First-principles data

Formula  Space group  System  Theory  Remark  Result
EuReN3  C2/c  -  r2SCAN+U  -  paramagnetic Curie temperature θp 13 K
NbAu  Cmme  -  r²SCAN  -  magnitude of CQ(Au) 60.7 MHz; highest nuclear quadrupole resonance frequency of gold 30.6 MHz
Cd2SiAs4  Pnma  H interstitial  HSE  -  (1+/1-) charge transition level above the VBM 0.25 eV; (1+/1-) charge transition level below the CBM 0.52 eV
YbOs2P2  I4/mmm  -  r²SCAN  -  EFG Vzz (Os) 6.51 ×10²¹ V/m²; electric field gradient asymmetry η at the osmium nucleus 0.00; magnitude of CQ(Os) 135 MHz; highest nuclear quadrupole resonance frequency of osmium 67.7 MHz
YTa6Cl18  R-3  -  r2SCAN+rVV10  -  volume per atom 24.8 Å^3/atom
film of orthorhombic Mo2C(010) on orthorhombic ScAlN2(010) [wurtzite (10-10)]  -  -  r2SCAN+rVV10  this method failed a lab check: work of separation  work of separation 2.70 J m⁻²
V6FeRu  Cmmm  -  r²SCAN  -  mean combined spin moment of each Fe atom and the polarization it induces 1.07 μB
phenakite-type BeP2N4  -  -  r²SCAN  -  electron polaron effective mass 1.5 mₑ; polaron mass for holes 1.7 mₑ
Ag3CrCl2F6  C2/m  -  r²SCAN  -  Curie temperature TC 136 K; mean-field transition temperature TMF 178 K; paramagnetic Curie temperature θp 178 K; magnon bandwidth 80 meV
ZrO2  Pca21  C replacing Zr, in the growth environment that most promotes this defect  r2SCAN with HSE06 band edges  further charges may be stable  defect formation energy of the -2 charge state for EF at the valence band edge 10.21 eV
CuIrS2  R-3m  193Ir Mössbauer resonance  r²SCAN  -  Mössbauer quadrupole splitting of iridium 2.12 mm/s; EFG Vzz (Ir) 13.8 ×10²¹ V/m²; electric field gradient asymmetry η at the iridium nucleus 0.00
Y3AuTe2  Fddd  -  r2SCAN+rVV10  -  EFG Vzz (Au) -5.71 ×10²¹ V/m²; electric field gradient asymmetry η at the gold nucleus 0.46; magnitude of CQ(Au) 75.5 MHz; highest nuclear quadrupole resonance frequency of gold 39.0 MHz
Zr62Ni21Ta17 metallic glass (at.%)  -  -  r²SCAN  a learned potential made the glass  modulus of elasticity 62.019 GPa
ThNF  R-3m  F antisite on the N site, in the growth environment that most promotes this defect  r2SCAN with HSE06 band edges  further charges may be stable  defect formation energy E^f for a mid-gap Fermi level -1.11 eV
ferroelectric orthorhombic HfO2  -  Zr replacing Hf, in the growth environment that most promotes this defect  r2SCAN with HSE06 band edges  further charges may be stable  defect formation energy E^f for a mid-gap Fermi level 0.06 eV
Y2CrCoSi2C  Cm  -  r2SCAN with spin–orbit coupling  -  magnetocrystalline anisotropy constant 0.058 MJ/m³; magneto-crystalline anisotropy energy E_MCA 0.040 meV per magnetic atom
CrNb3S6  P6322  -  r2SCAN with spin–orbit coupling  -  orbital moment μL of Cr for spins parallel to the c axis -0.012 μB; orbital moment per Cr atom (M ∥ a) -0.007 μB
MgNiPt2  P4/mmm  -  r²SCAN  -  EFG Vzz (Pt) 7.17 ×10²¹ V/m²; electric field gradient asymmetry η at the platinum nucleus 0.90
Ti2Co3Zn  P4/mmm  -  r2SCAN with spin–orbit coupling  -  orbital moment per Ti atom (M ∥ a) -0.013 μB
Ba2IrGa2  R-3m  -  r2SCAN+rVV10  -  EFG Vzz (Ba) -3.53 ×10²¹ V/m²; magnitude of CQ(Ba) 20.1 MHz; highest nuclear quadrupole resonance frequency of barium 10.1 MHz; EFG Vzz (Ir) 11.0 ×10²¹ V/m²; electric field gradient asymmetry η at the iridium nucleus 0.00
ErOsB4  Pbam  -  r²SCAN  -  EFG Vzz (Os) 6.72 ×10²¹ V/m²; electric field gradient asymmetry η at the osmium nucleus 0.57; magnitude of CQ(Os) 140 MHz; highest nuclear quadrupole resonance frequency of osmium 73.6 MHz
CaIrCu  Imma  193Ir Mössbauer resonance  r²SCAN  -  Mössbauer quadrupole splitting of iridium -3.14 mm/s; EFG Vzz (Ir) -20.4 ×10²¹ V/m²; electric field gradient asymmetry η at the iridium nucleus 0.04
SrLaAuTe3  Pnma  197Au Mössbauer spectrum  r2SCAN+rVV10  -  Mössbauer quadrupole splitting of gold -0.75 mm/s; EFG Vzz (Au) -6.92 ×10²¹ V/m²; electric field gradient asymmetry η at the gold nucleus 0.35
SnO  Pmn21  Gd replacing Sn, in the growth environment that most promotes this defect  r2SCAN+rVV10 with HSE06 band edges  further charges may be stable  defect formation energy of the +1 charge state for EF at the valence band edge 1.01 eV; defect formation energy of the 0 charge state for EF at the valence band edge 3.05 eV